Within MACE-MPA-0 (machine-learned potential), MgCdSc4O8 in F-43m is found to have a bulk modulus of 134 GPa.